formula, system, theory, mean Bader charge of V [e], mean Bader charge of Zr [e], mean Bader charge of O [e], mean Bader charge of N [e]
"V- and N-doped o-ZrO2 (Pca2₁), V on 6.25% of cation sites and N on 3.12% of anion sites", "stress-free, one quasi-random Zr30V2O62N2 cell", r2SCAN+rVV10, 2.19, 2.69, -1.33, -1.18